DFT results

| crystal | symmetry | case | theory | remark | result |
|---|---|---|---|---|---|
| β-Si<sub>3</sub>N<sub>4</sub>(0001) with 6.0 NH<sub>2</sub>/nm² and 6.0 NH/nm² | - | band of the Hf-N stretch of N bonded to two C and Hf (mixed with the rock of CH3 bonded to N; one mode per cell) at the reacting site before the step N-Hf(NH2)(NMe2)2* + NH3 → N-Hf(NH2)2(NMe2)* + HNMe2 (earlier: Hf(NMe2)4 binds at N-H and loses NMe2 as HNMe2, then NH3 replaces the grafted group's NMe2 with NH2, releasing HNMe2), in-plane cell area of 1.5 nm² | r2SCAN+rVV10 | such values missed their lab check in r2SCAN+rVV10 | harmonic frequency 527 cm-1; harmonic frequency with H replaced by D 460 cm-1 |
| HfO<sub>2</sub> (amorphous, 6.7 surface OH per nm²) | - | surface Hf atom (bonded to 6 O, and to N of the adsorbate; 3.0 Å below the adsorbate-free surface's top heavy atom) beside the adsorbed product of the step O-Hf(NMe2)3* + H2O → O-Hf(NMe2)2(OH)* + HNMe2 (earlier: Hf(NMe2)4 binds at O-H and loses NMe2 as HNMe2), adsorption density 0.84 nm⁻² | HSE06 ΔSCF on r2SCAN+rVV10 geometries | its lab check passed, but had no case like this; one small patch, and a learned potential made the glass; the product may have lower forms; less sure for a transition metal in a compound | Hf 4f7/2 CLS relative to the substrate component 0.50 eV |
| amorphous oxide with a metal composition of In:Ga:Zn = 3:2:1 | - | In atom (with a share of the trapped electrons; neighbours O at 2.16, 2.20, 2.24, 2.32 and 2.55 Å; nearest metal In at 2.94 Å; 1.67 Å from the defect) at an O vacancy with one H 2.4 Å away (charge -1; as H on metal; the missing O was bonded to 1 In, 1 Ga and 2 Zn; the metals nearest to the vacant site are In at 1.7 Å, In at 1.9 Å, Ga at 2.5 Å, In at 2.5 Å and In at 3.4 Å) | DFT-r2SCAN | not checked against measurements; a learned potential made the glass; it may ionize in a larger cell; metals trap two of the electrons, and in HSE06 such forms are almost never as stable as charge +1; without the cell's charged background, about 0.2 eV higher per unit of positive charge; with the core hole its sign may differ | In 1s binding energy shift without final-state effects, relative to the In average in the defect-free film 0.46 eV; In 1s binding energy shift in the initial-state approximation, relative to the same atom without the defect 0.35 eV |
| Al substituted for Ni at the Ta-terminated WC-type TaN(0001) // Pnma NiSi(010) coincidence interface | - | area per solute 1.42 nm², supercell with 5:19 surface cells, rotation angle 7.4°, in-plane strains in TaN of 3.5% and -3% | DFT-r2SCAN | not checked against measurements; an idealized interface, with no sites tried inside the TaN; the host has moments that may be an artifact; the conductor would break within itself first | E<sub>seg</sub>^FS, substitutional solute from bulk NiSi to the NiSi fracture surface (negative = bound) -2.43 eV |
| monoclinic zirconia | P2<sub>1</sub>/c | Zr-site La, spin state with total moment 2 μB for defect charge +1 and 1 μB for defect charge 0 | HSE06 + one-dimensional multiphonon theory | the same atoms are lower as another defect; the host also self-traps holes; from an extrapolated curve; such values missed their lab check badly, and real capture can be far faster | hole capture cross section by direct multiphonon emission at 300 K for the defect in charge state 0 1e-15 cm²; hole capture cross section by direct multiphonon emission at 150 K for the defect in charge state 0 2.4e-16 cm²; hole capture cross section by direct multiphonon emission at 450 K for the defect in charge state 0 2.3e-15 cm²; hole trapping coefficient at 300 K via direct multiphonon emission, trap charge state 0 prior to capture 6.5e-09 cm³/s; E<sub>a</sub> of the hole-capture cross-section σ<sub>p</sub>(T) around 300 K (initial charge state q = 0) 0.06 eV |
| 4H-silicon carbide | - | complex of Si-site Al and C-site B, 4H polytype, charge +1, spin 1/2, on the hexagonal site of Si and the quasi-cubic site of C, about Cs symmetry, nucleus: C with 4 Si at 1.87 to 1.90 Å, 3.13 Å from the atom with the most spin, mean of 2 alike | DFT-HSE06 | this charge is never the stable one; probably depends on the cell's size | ¹³C Fermi contact term a 5.36 MHz; dipolar part of the ¹³C hyperfine interaction, (A∥ − A<sub>iso</sub>)/2 7.32 MHz; spin density integrated over the atom's Voronoi cell 0.065 electrons; s-orbital spin population in the atom's PAW sphere 0.002 electrons; N<sub>p</sub>↑ − N<sub>p</sub>↓ in the atom's PAW sphere 0.040 electrons |
| SnS-type SiGeSeTe monolayer with an upper Si–Se sublayer and a lower Ge–Te sublayer | - | polar input structure, geometry optimized | PBEsol with spin-orbit coupling | not checked against measurements; another form is lower than the polar one | minus the ionization energy referenced to the upper vacuum level, with the VBM 0.74 of the way from Γ toward X -4.272 eV; conduction band minimum relative to the vacuum above (at 0.15 of the way from X to S) -3.781 eV |
| cubic ruthenium aluminide | Pm-3m | freestanding 4.01 nm (110) film, conduction along [001] at 300 K, 19 atomic planes thick | RPBE on rescaled r2SCAN geometries | not checked against measurements; a slightly lower magnetic state may exist | width-normalized ballistic conductance 62.5 G₀/nm; ballistic electrical conductance divided by cross-section area 1.19 ×10¹⁵ S/m²; ratio of ballistic conductance per cross-sectional area to that of the bulk 0.962; bulk-normalized conductivity (CRTA, same τ as bulk) 0.813 |
| hexagonal tantalum disilicide | P6<sub>2</sub>22 | vacancy-mediated Ca diffusion, substitutional on the Si site, paired with V_Si | DFT-r2SCAN | this method missed its lab check | activation energy of diffusion at a fixed vacancy concentration 0.61 eV |
| indium zinc oxide (amorphous, 1 In per 2 Zn) | - | In atom (bonded to 6 O; 2.53 Å from the defect) at interstitial H (charge +1; as a hydroxyl; nearest metals Zn at 2.3 Å, In at 2.5 Å, In at 2.6 Å, In at 2.8 Å and In at 2.9 Å) | DFT-r2SCAN | not checked against measurements; a learned potential made the glass; without the cell's charged background, about 0.2 eV higher per unit of positive charge; with the core hole its sign may differ | In 1s binding energy shift without final-state effects, relative to the In average in the defect-free film -0.10 eV; In 1s binding energy shift in the initial-state approximation, relative to the same atom without the defect -0.08 eV |
| zero-bias junction of FE Hf<sub>0.5</sub>Zr<sub>0.5</sub>O<sub>2</sub>(001) (Pca2_1) with Ti-terminated TiN(111) on both sides | - | film 8 cation planes thick, ordered alloy, rock-salt TiN strained in-plane to the film, abrupt one-domain model, polarization measured against cubic fluorite, Ta-for-metal substitution in the electrode's first plane at the top interface, polarization away from the top interface | RPBE on r2SCAN+rVV10 geometries | the same calculation in HSE06 missed its lab check; the film became distorted at an interface | electron SBH at the interface on the tail side of the polarization vector 0.86 eV; φ<sub>Bn</sub> at the interface where P points from the film into the electrode 0.33 eV; hole injection barrier at the electrode from which the polarization points away 3.27 eV; φ<sub>Bp</sub> at the interface where P points from the film into the electrode 3.80 eV |
| zinc blende Al0.67Sc0.33N with C on 2.08% of the anion sites and O on 2.08% of the anion sites | - | zero stress, one Al<sub>32</sub>Sc<sub>16</sub>CN<sub>46</sub>O special quasirandom structure (SQS) | DFT-PBEsol | not checked against measurements | lattice parameter a 4.535 angstrom |
| H<sub>3</sub>O⁺-assisted cleavage of the Si–N bond by HF in water for the SiF<sub>3</sub>-NHBH<sub>2</sub> cluster model of SiBN | - | associative mechanism, 3 additional explicit waters, preformed etchant complex at 1 mol/L | B3LYP-D4/C-PCM | this method missed its lab check; ωB97M-V's Si-N barriers are far below those from measured etch rates | Gibbs energy change at 25 °C on going from the structure at the foot of the ωB97M-V barrier to the one at its top 59.5 kJ/mol |
| clean AlN(10-10) slab | - | surface Al atom (bonded to 3 N, and to N of the adsorbate; level with the adsorbate-free surface's top heavy atom; one of 2 alike) beside adsorbed HfCp(NMe2)3 (with a ligand detached from its metal), adsorption density 0.59 nm⁻² | PBEsol ΔSCF on r2SCAN+rVV10 geometries | its lab check passed, but had no case like this; partly dissociated, with a bond stretched by over 18%; at best metastable, as a reacted form is lower | Al 2p3/2 CLS relative to the substrate component 0.48 eV |
| the reaction HCOOH* → HCO* + OH* on Rh(211) precovered with 9.4 CO per nm² | - | 1.07 nm² cell | RPBE//rev-vdW-DF2 | the reactant is unbound in this method, so this means little | reaction barrier measured from the adsorbed reactant 2.51 eV |
| MgO | Fm-3m | N on O's site next to a vacancy of Mg, charge +1, Cs symmetry, local vibrational mode: the only one, mainly a stretch of O-N | DFT-r2SCAN | its lab check passed, but had no case like this | harmonic vibrational frequency 1152 cm-1; harmonic wavenumber after ¹⁴N → ¹⁵N isotopic substitution at the defect N atom 1131 cm-1; ¹⁸O-labelled mode wavenumber in the harmonic approximation (label replacing one ¹⁶O at 1.32 Å from the N of the defect) 1123 cm-1 |
| β-gallium oxide | C2/m | complex of Ga-site In and the Ga self-interstitial, charge +3, on the Ga site with 4 O at 1.84 to 1.87 Å and the Ga site with 6 O at 1.94 to 2.07 Å, atom: O with 3 Ga at 1.90 to 2.06 Å and 1 In at 2.22 Å, 2.2 Å from the defect | PBEsol ΔSCF on r2SCAN geometries | such values missed their lab check | ΔE<sub>B</sub>(O 1s) relative to the same site in the perfect lattice 1.43 eV; O 1s core-level shift with respect to the site-averaged pristine bulk value 1.54 eV |
| a-SiO_x with x = 1.5 (simulation cell: Si<sub>44</sub>O<sub>66</sub>) | - | reaction Si-Si + H2 → Si-H + H-Si of one molecule with one Si-Si bond, at one 2.36 Å bond picked for a low transition state, with the attacked Si bonded to 2 O and 2 Si, and the leaving Si to 2 O and 2 Si at angles of 97°, 115° and 117° to the bond, with the molecule beside it, before it reacts | r2SCAN+rVV10 | the glass is a bond-switching model | q<sub>Bader</sub>(attacked Si) 1.64 e; Bader charge on the leaving Si atom 1.65 e; Bader charge of the molecule-derived attacking H 0.04 e; q<sub>Bader</sub>(transferred H) -0.04 e |
| ZrSSe over SnS<sub>2</sub> (S, Zr and Se planes from the bottom up) at the AbC AbC/AbC BcA midpoint stacking | - | site order bottom to top, uppercase = anion, coherently strained layers | rev-vdW-DF2 | not checked against measurements; sensitive to the choice of valence shells | E − E(AbC AbC) 24.91 meV per unit cell; d<sub>int</sub> (distance between the layers' facing atomic planes) 3.065 angstrom |
| Ga atom occupying an Ru site in amorphous Ru<sub>37</sub>Ta<sub>37</sub>N<sub>26</sub> | - | avg. over sites | PBEsol on r2SCAN geometries | not checked against measurements; a learned potential made the glass; only 2 sites gave a value | site-substitution energy against elemental bulk Ga and Ru -0.32 eV |
| (110) surface of silicon with every outermost atom terminated by a single hydrogen atom | - | etch step (*Si)(*SiH)2Si• + BCl3(g) → (*Si)(*SiH)2SiCl + BCl2(g) (the dangling bond taking Cl from BCl3), simulation cell of 1.25 nm² | RPBE//r2SCAN+rVV10 | not checked against measurements | energy change on adsorption of the intact reactant (negative if bound) 0.13 eV; ΔE<sub>rxn</sub> with reactants and products at infinite separation 1.05 eV; energy of the adsorbed products relative to the separated reactants 1.19 eV; desorption energy E<sub>des</sub> of the volatile product -0.15 eV |
| H/Co(0001) with 19.0 H atoms nm⁻² adsorbed on the originally clean surface | - | surface area of 0.63 nm² per cell | RPBE//r2SCAN+rVV10 | r2SCAN+rVV10 missed its lab check on level shifts | work function 4.71 eV; shift in work function (ΔΦ) caused by the surface modification -0.12 eV |
| Mo(110)/m-HfO<sub>2</sub>(010)/Mo(110) MIM structure with 5.6 added oxygen atoms per nm² | - | Hf atom (bonded to 6 O at 2.05 to 2.26 Å and 1 N at 2.09 Å; bonded to the added N; 3.2 Å into the monoclinic HfO2(010) from the electrode's outer plane) at N on O's site (1.7 Å into the monoclinic HfO2(010) from the electrode's outer plane) in a stack | r2SCAN ΔSCF | atoms' shifts narrowly missed their lab check; one small model of the interface; the frozen core made Hf's shifts 21% too large in test molecules | Hf 4f core-level shift relative to the same atom in the defect-free structure -0.37 eV |
| ordered Hf<sub>0.5</sub>Zr<sub>0.5</sub>O<sub>2</sub> | Pc | complex of Hf-site Sr and Hf-site Sr, polar orthorhombic phase, Hf and Zr in alternate (001) planes, charge -1, spin 1/2, about C1 symmetry, nucleus: Sr with 8 O at 2.34 to 3.08 Å, part of the defect, 3.51 Å from the atom with the most spin | PBEsol on HSE06 geometries | this charge is never the stable one; the isotropic part lacks core polarization | isotropic ⁸⁷Sr hyperfine coupling constant -0.13 MHz; ⁸⁷Sr anisotropic hyperfine coupling b (A∥ = a + 2b) -0.08 MHz |
| amorphous oxide with a metal composition of In:Ga:Zn = 1:2:1 | - | O atom (neighbours Ga at 1.86 Å (which has 4 O), Ga at 1.88 Å (4 O), Zn at 1.90 Å (3 O); 2.85 Å from the defect) at an O vacancy (charge +2; the missing O was bonded to 1 In, 1 Ga and 2 Zn; nearest metals Ga at 2.5 Å, In at 2.6 Å, Zn at 2.6 Å, Zn at 3.4 Å and Ga at 3.5 Å), 1 eV broadening, energies calibrated against the measured ZnO peak | r2SCAN with a full core hole | not checked against measurements; a learned potential made the glass | O K-edge XANES peak height (absolute cross section, peak 1 of 2) 1.20 Mb; oxygen K-edge photoabsorption cross section at peak 2 of 2 0.85 Mb |
| a-BN with sp² hybridization | - | reaction B-N + HBr → B-Br + H-N of one molecule with one B-N bond, attack on B bonded to 3 N, cleaving one typical 1.44 Å bond to N that links 3 B, at 110° and 119° to that bond | r2SCAN on r2SCAN+rVV10 geometries | barely checked against measurements; the glass is a bond-switching model; probably about 0.2 eV too low, to judge by coupled cluster on molecules; the highest of 3 saddles | ΔE‡ (relative to the separated gas molecule and glass) 3.24 eV; activation energy E<sub>a</sub> from the lowest-energy pre-reaction state at the bond 2.34 eV |
| initially clean amorphous InGaZnO<sub>4</sub> after adsorption of 7.7 HBr/nm² | - | removal of one surface atom as GaBr3(g), surface area of 1.16 nm² per cell | rev-vdW-DF2//r2SCAN+rVV10 | not checked against measurements; a rebuilt layer, which a real surface needn't reach; an upper bound; one patch of a glass that a learned potential made | lowest removal energy found among the sites, with any ligands supplied by the surface 4.10 eV |
| (101)-oriented α-cristobalite SiO<sub>2</sub> with surface concentrations of 2.4 × 10¹⁴ OSi(CH3)3/cm² and 2.4 × 10¹⁴ OH/cm² | - | C atom (in a molecule with no bond to the surface; bonded to 3 H and C) of intact adsorbed BuNH2, adsorption density 0.61 nm⁻² | PBEsol ΔSCF on r2SCAN+rVV10 geometries | its lab check passed, but had no case like this; one of several forms of this termination | C 1s binding energy (referenced to the vacuum level of the adsorbate-free surface, calibrated to one measured line) 290.05 eV |
| amorphous In-Ga oxide (In:Ga = 1:1) | - | O atom (bonded to 3 In and 1 Ga; 3.80 Å from the defect) at two interstitial H from a split H2 (charge 0; as one H on metal and a hydroxyl; the metals nearest to either H are In at 1.8 Å, Ga at 2.3 Å, In at 2.7 Å, In at 2.7 Å and In at 2.8 Å) | LAK on r2SCAN geometries | such values missed their lab check; a learned potential made the glass; the sign means little, as η is near 1 | C_Q (e²qQ/h) of ¹⁷O -2.45 MHz |
| LiNbO3-type lithium tantalate | - | Li-site Cd | DFT-r2SCAN | - | Bader charge on Cd for defect charge state q = +1 1.34 e |
| O₂Si≡Si• centre near the SiO<sub>2</sub>/Si(110) interface | - | 1.4 Å into the amorphous SiO2 from interface 1, total charge 0, reaction: Si-H + HCl → Si-Cl + H2 | DFT-HSE06 | one path at one site in one model; the products have a lower arrangement; not checked against measurements | E<sub>FS</sub> relative to isolated neutral passivated site + HCl(g) 0.26 eV |
| gallium zinc oxide (amorphous, 1 Ga per 2 Zn) | - | O atom (bonded to 2 Ga and 1 Zn; 3.74 Å from the defect) at an O vacancy with one H 2.4 Å away (charge -1; as H on metal; the missing O was bonded to 1 Ga and 3 Zn; the metals nearest to the vacant site are Zn at 1.6 Å, Ga at 1.8 Å, Zn at 2.0 Å, Zn at 2.5 Å and Zn at 3.5 Å) | HSE06 on r2SCAN geometries | such values missed their lab check; a learned potential made the glass; metals trap two of the electrons, and in HSE06 such forms are almost never as stable as charge +1 | C_Q (e²qQ/h) of ¹⁷O 5.28 MHz |